{"compound": "B2F7Tl", "space_group": "P31, trigonal", "method": "an optimally tuned hybrid with spin-orbit coupling", "computed Eg [eV]": 10.01}
{"compound": "BiLaO2Te", "space_group": "Cmcm, orthorhombic", "method": "r2SCAN+D4", "mean atomic volume [Å³/atom]": 21.1}